Q: What does r²SCAN give for SrCa$_{2}$MoN$_{4}$ (Pbca, No. 61)?
A: The computed bandgap is 2.77 eV.

Task: estimate the HSE result for Ni$_{2}$BiAs (Pbcm, No. 57).
Answer: computed bandgap 0.00 eV

Task: estimate the r²SCAN result for Ti$_{2}$AgSn (P4/mmm, No. 123).
Answer: computed bandgap 0.00 eV

Task: estimate the HSE result for potassium orthosilicate (P2$_{1}$/c, No. 14).
Answer: computed bandgap 4.65 eV

Task: estimate the HSE result for Na$_{6}$HF$_{5}$ (C2/m, No. 12).
Answer: computed bandgap 6.81 eV

Task: estimate the HSE result for TlAg$_{2}$HgF$_{8}$ (F222, No. 22).
Answer: computed bandgap 1.56 eV

Task: estimate the HSE result for copper manganite (I4$_{1}$/amd, No. 141).
Answer: computed bandgap 0.75 eV

Task: estimate the r²SCAN result for SrThF6 (Fm-3m).
Answer: computed bandgap 7.58 eV

Task: estimate the HSE result for RbAgB$_{2}$Cl$_{8}$ (R$\bar{3}$, No. 148).
Answer: computed bandgap 5.75 eV

Q: What does HSE give for zircon-type NbBO$_{4}$?
A: The computed bandgap is 4.24 eV.

Task: estimate the HSE result for RbKNa$_{2}$Br$_{4}$ (P2/m, No. 10).
Answer: computed bandgap 5.43 eV

Q: What does HSE give for CeCrS3 (Pnma)?
A: The computed bandgap is 0.97 eV.

Task: estimate the GW (G₀W₀@r2SCAN) result for Ba2Sr2BiSbO (I4mm).
Answer: computed bandgap 1.42 eV

Q: What does r2SCAN+rVV10 give for C$_{3}$H$_{7}$FeN$_{2}$O$_{2}$S (P$\bar{1}$, No. 2)?
A: The computed bandgap is 1.84 eV.

Task: estimate the HSE result for C$_{12}$H$_{10}$N$_{2}$O$_{4}$SZn (C2/c, No. 15).
Answer: computed bandgap 3.16 eV

Q: What does HSE give for C$_{6}$H$_{5}$O$_{7}$PSSn$_{2}$ (P$\bar{1}$, No. 2)?
A: The computed bandgap is 4.18 eV.

Q: What does HSE give for Ca3Be2(HPO4)2(PO4)2·4H2O (P21/c)?
A: The computed bandgap is 7.24 eV.

Task: estimate the HSE result for Li$_{4}$PtGaO$_{6}$ (C2, No. 5).
Answer: computed bandgap 0.33 eV

Q: What does r²SCAN give for Ba$_{3}$Ag$_{2}$In$_{4}$ (C2/m, No. 12)?
A: The computed bandgap is 0.00 eV.

Q: What does HSE give for C$_{15}$H$_{13}$N$_{3}$ (P$\bar{1}$, No. 2)?
A: The computed bandgap is 3.86 eV.

Q: What does HSE give for PbTc2O6 (R-3m)?
A: The computed bandgap is 0.00 eV.

Task: estimate the r²SCAN result for Y2Co3Ru (P63/mmc).
Answer: computed bandgap 0.00 eV

Task: estimate the HSE result for Ba2LaAg5O6 (C2/m).
Answer: computed bandgap 2.04 eV

Q: What does HSE give for Cs$_{2}$TiCl$_{2}$F$_{4}$ (C2/m, No. 12)?
A: The computed bandgap is 4.85 eV.

Task: estimate the r2SCAN+rVV10 result for C$_{4}$H$_{4}$IN$_{3}$ (Cmce, No. 64).
Answer: computed bandgap 2.73 eV

Q: What does HSE give for FrFeF$_{6}$ (R$\bar{3}$m, No. 166)?
A: The computed bandgap is 4.05 eV.

Q: What does HSE give for InCrSnF$_{6}$ (P3m1, No. 156)?
A: The computed bandgap is 3.50 eV.

Task: estimate the HSE result for SrCrCmZrO6 (R3m).
Answer: computed bandgap 4.49 eV

Q: What does r²SCAN give for Zr$_{3}$IrZn$_{2}$ (P$\bar{3}$m1, No. 164)?
A: The computed bandgap is 0.00 eV.

Task: estimate the r²SCAN result for CaLa$_{2}$Pd$_{4}$Ga$_{2}$ (C2/m, No. 12).
Answer: computed bandgap 0.00 eV

Q: What does HSE give for GdPtF$_{7}$ (P2$_{1}$/c, No. 14)?
A: The computed bandgap is 4.68 eV.

Q: What does r²SCAN give for Rb$_{2}$GeB$_{4}$O$_{9}$ (P2$_{1}$, No. 4)?
A: The computed bandgap is 4.89 eV.